DFT results

1. C3 Hf8 N3 S2 [P-3m1, trigonal]: DFT-r2SCAN E_f -1.5 eV atom⁻¹
2. As2 O1 Yb4 [I4/mmm, tetragonal]: DFT-r2SCAN absorption cross section per unit volume of a small sphere in water from 400 to 700 nm 11 μm²/μm³, absorption cross section per unit volume of a small sphere in water from 700 to 1350 nm 9.5 μm²/μm³
3. Ba3 Fe2 O8 Y1 [P-3m1, trigonal]: r2SCAN+U E_f -2.6 eV atom⁻¹
4. Ba3Sc2O6 [I4/mmm]: DFT-r2SCAN energy offset between the first and second valence bands 0.01 eV
5. Na2ZrMo3O12 [C2/c]: DFT-r2SCAN m_e* 4.80 m0
6. Cs1 Cu1 Te3 U1 [Cmcm, orthorhombic]: r2SCAN+rVV10 abs(m_spin) on U (SOC) 2.03 μ_B
7. Ce2 N4 Pm1 Sm1 [P2/m, monoclinic]: DFT-r2SCAN volume per atom 16 Å³/atom
8. MnAsO4 [Cmmm]: DFT-HSE06 calculated energy gap 3.6 eV
9. Cl12 Mn5 Pb1 [C2/m, monoclinic]: r2SCAN+U+rVV10 centroid of the occupied Cl 3p PDOS (E_VBM = 0) -2.48 eV
10. nickel (Ni) [R-3m, rhombohedral]: DFT-r2SCAN occupation n_3d per Ni atom 8.8, occupied Ni 3d band center relative to the Fermi level -2.41 eV
11. Ga1 Ir1 Ni1 V1 [I-4m2, tetragonal]: DFT-r2SCAN DOS(E_F) 0.29 per eV per atom
12. Al1 Cr4 Ta1 [F-43m, cubic]: DFT-r2SCAN absorption cross section per unit volume of a small sphere in water from 400 to 700 nm 10 μm²/μm³, absorption cross section per unit volume of a small sphere in water from 700 to 1350 nm 2.3 μm²/μm³